crystal & method & result \\
\hline
substitutional antimony impurity at the amorphous-Pt$_{0.50}$Si$_{0.50}$-on-Si contact (sample 2, atomic plane 1, Si site 1, first shell of 2 Pt and 2 Si) & r2SCAN meta-GGA & volume change on adding the dopant 11.5 Å^3; residual ΔE after dopant removal 0.0025 eV; magnitude of the volume change remaining once the dopant is removed 0.16 Å^3 \\
Σ5(310) Mo grain boundary with C at interstitial sites 1 and 3 and S at the tight substitutional site & r2SCAN (CP2K, on a learned potential's structure) & area-specific resistance 1.736 fΩ m² \\
O$_2$ on adsorbate-free Ru(0001) & PET-MAD (a learned potential) & dissociation barrier of O$_2$ 0.00 eV; ΔE for dissociative adsorption of O$_2$ -7.26 eV \\
In for Si in the film (site 4, with 6 Ti and 2 Si as neighbours) at a contact of amorphous Ti0.50Si0.50 on Si, sample 15 & r2SCAN (VASP, relaxed) & dopant segregation energy referenced to the bulk -1.53 eV; change in electron Schottky barrier height -0.163 eV; volume change on adding the dopant 5.81 Å^3 \\
O adsorbed on monolayer Al on Ru(0001) & r2SCAN (our DFT code, four layers) & O chemisorption energy at 1/4 ML -4.67 eV; differential O adsorption energy from 1/4 to 1/2 ML -4.63 eV; energy of adsorption of additional oxygen from 1/2 up to 1 monolayer coverage -4.79 eV; Δφ(θ = 1/4 ML) 0.34 eV \\
interfacial As hop in Si(110)/SiO$_2$ (model A, path Si¹⁺-O-Sn with Si⁴⁺ replaced by Sn, across #33, Si-O-Si = 160°, strain ε = +0.7%) & PET-MAD (a learned potential) & formation energy with the atom's chemical potential taken in crystalline Si 2.96 eV; site energy difference (final site minus initial site) -0.835 eV \\
surface oxygen on a monolayer Pd film on Ru(0001) after 100 × 10⁻⁶ Torr·s of O$_2$ at 300 K & kinetic Monte Carlo on the mean of r2SCAN and BEEF-vdW & atomic oxygen coverage Θ 0.00 ML \\
oxygen on the (110) face of molybdenum after a 3-langmuir dose of O$_2$ at 350 K & BEEF-vdW (VASP) & differential adsorption energy ΔE$_{diff}$ of the last O adatoms -3.77 eV; average adsorption energy per O atom -3.93 eV \\
B migration in the +1 charge state along the O–Si⁴⁺–O path at a thick, rough Si(001)/SiO$_2$ interface (model C, around site 34, Si–O–Si angles 150° and 149°) & PET-MAD (a learned potential) & site energy difference (final site minus initial site) -1.59 eV; migration energy 1.65 eV \\
O–Si(IV)–O migration step for platinum at the model G interface between Si(110) and SiO$_2$ (around site 37, Si–O–Si angles of 158° and 150°) with -0.1% applied strain & PET-MAD (a learned potential) & site energy difference (final site minus initial site) 0.904 eV; migration energy 1.81 eV \\
Si$_{0.5}$Ge$_{0.5}$ contacted by an amorphous Ti$_{0.50}$(Si,Ge)0.50 film containing phosphorus on germanium site 3 (adjacent to 4 Ti, 2 Ge and 1 Si, sample 4) & HSE06 (our DFT code, unrelaxed) & dopant segregation energy referenced to the bulk -1.23 eV; change in electron Schottky barrier height -0.00945 eV \\
C jump along Si(+1)-Si(+1)-O at the SiO$_2$/Si(110) interface strained by -5.0% (model D, entry 20: 2.33 Å Si-Si bond, 130° Si-O-Si angle) & HSE06 hybrid DFT & formation energy with the atom's chemical potential taken in crystalline Si 0.389 eV; migration energy 3.78 eV \\
a Σ3(112) grain boundary in Cu with its roomy atom taken out, in a 2-fold cell & r2SCAN meta-GGA & segregation energy normalised per defect -0.141 eV; interfacial energy of the grain boundary 1.21 J/m2; excess volume V$_{ex}$ 0.432 Å \\
S-doped a-Ti$_{0.50}$Si$_{0.50}$/Si contact (wide-cell sample 8, dopant on Si site 6 in plane 4, with 4 Si neighbors) & r2SCAN meta-GGA & volume change on adding the dopant 3.73 Å^3; residual ΔE after dopant removal 0.0010 eV; magnitude of the volume change remaining once the dopant is removed 0.48 Å^3 \\
atomic oxygen on a -2.5% strained Al(111) surface & HSE06 (our DFT code, free layers: 2, k points: 12, layers: 4) & O chemisorption energy at 1/4 ML -4.34 eV; differential O adsorption energy from 1/4 to 1/2 ML -4.46 eV; energy of adsorption of additional oxygen from 1/2 up to 1 monolayer coverage -4.87 eV; Δφ(θ = 1/4 ML) -0.06 eV \\
Zn migration along Si⁴⁺-O-Si⁴⁺ in amorphous SiO$_2$ (model B, across site 44, Si-O-Si angle 151°) under +12.0% strain & PET-MAD (a learned potential) & site energy difference (final site minus initial site) 0.604 eV; migration energy 2.85 eV \\
substitutional phosphorus impurity at the amorphous-Ni$_{0.50}$Si$_{0.50}$-on-Si contact (sample 2, atomic plane 2, Si site 4, first shell of 1 Ni and 4 Si) & r2SCAN (VASP, relaxed) & dopant segregation energy referenced to the bulk -0.598 eV; change in electron Schottky barrier height -0.292 eV; volume change on adding the dopant 0.506 Å^3 \\
Σ3 twist (110) grain boundary in W with F in hole 1 and Si for its roomy atom & PET-MAD (a learned potential) & segregation energy normalised per defect -1.33 eV; excess volume V$_{ex}$ 1.14 Å \\
SiF(CH$_3$) + H$_3$Si–OH insertion reaction & OrbMol (a learned potential, on PBE0 structures) & well depth of the reactant complex 37.97 kJ mol⁻¹; energy of the insertion transition state relative to the free reactants -5.78 kJ mol⁻¹; ΔE of reaction -195.95 kJ mol⁻¹ \\
Ge hopping along S(for O)-Sn(for Si⁴⁺)-O at a rough Si(001)/SiO2 interface (around 13: Si-O-Si 132° and 121°) & PET-MAD (a learned potential) & formation energy with the atom's chemical potential taken in crystalline Si 1.67 eV; site energy difference (final site minus initial site) 0.577 eV \\
Sn for Si in plane 2 (site 4, with 1 Ti and 4 Si as neighbours) at a contact of amorphous Ti0.50Si0.50 on Si, sample 15 & HSE06 + SOC & dopant segregation energy referenced to the bulk -0.168 eV; change in electron Schottky barrier height -0.062 eV \\
Σ13(134) iridium grain boundary with chlorine replacing the host atom at the large-volume site & PET-MAD (a learned potential) & segregation energy normalised per defect -2.37 eV; interfacial energy of the grain boundary 0.683 J/m2; excess volume V$_{ex}$ 0.853 Å \\
O$_2$ on the Nb(110) surface strained by -2% with 1/2 monolayer of preadsorbed oxygen & PET-MAD (a learned potential) & dissociation barrier of O$_2$ 0.00 eV; ΔE for dissociative adsorption of O$_2$ -10.4 eV \\
Σ3 (110) twist boundary in copper with carbon replacing the host atom at the open site and sulfur replacing the one at the tight site & r2SCAN meta-GGA & segregation energy normalised per defect -0.64 eV; interfacial energy of the grain boundary 0.0650 J/m2; excess volume V$_{ex}$ 1.03 Å; area-specific resistance 0.9906 fΩ m² \\
atomic oxygen on a -3% strained Tc(0001) surface & PET-MAD (a learned potential) & O chemisorption energy at 1/4 ML -4.46 eV; differential O adsorption energy from 1/4 to 1/2 ML -4.27 eV; energy of adsorption of additional oxygen from 1/2 up to 1 monolayer coverage -3.88 eV; ω$_⊥$ of adsorbed O at θ = 1/4 ML 525 cm-1 \\
a Σ11(113) grain boundary in Co with P for its roomy atom & LDA (SIESTA, relaxed, single-ζ) & area-specific resistance 0.6379 fΩ m² \\
Cu Σ13(510) GB with interstitial C at site 1 and substitutional C at the large-volume site & PET-MAD (a learned potential) & segregation energy normalised per defect -0.955 eV; interfacial energy of the grain boundary -0.00990 J/m2; excess volume V$_{ex}$ 0.818 Å \\
surface oxygen on a monolayer Pd film on Au(111) after 300 × 10⁻⁶ Torr·s of O$_2$ at 300 K & kinetic Monte Carlo on r2SCAN (our DFT code) & atomic oxygen coverage Θ 0.23 ML \\
C-doped Mo Σ3(111) grain boundary (interstitial site 1, 3-fold supercell) & r2SCAN (CP2K, on a learned potential's structure) & area-specific resistance 0.7688 fΩ m² \\
σ-bond insertion of SiHI into H$_3$Si–Cl & r2SCAN (Psi4) & well depth of the reactant complex 22.85 kJ mol⁻¹; energy of the insertion transition state relative to the free reactants -5.96 kJ mol⁻¹ \\
silicon contacted by amorphous Y$_{0.33}$Si$_{0.67}$ (sample 4) with As in place of Si at site 3 of plane 3 (4 neighboring Si atoms) & HSE06 + SOC & dopant segregation energy referenced to the bulk -0.552 eV; change in electron Schottky barrier height -0.686 eV \\
oxygen on a monolayer of Be on Ni on Be(0001) at +3% strain & r2SCAN (VASP) & O chemisorption energy at 1/4 ML -4.39 eV; differential O adsorption energy from 1/4 to 1/2 ML -4.11 eV; energy of adsorption of additional oxygen from 1/2 up to 1 monolayer coverage -3.02 eV \\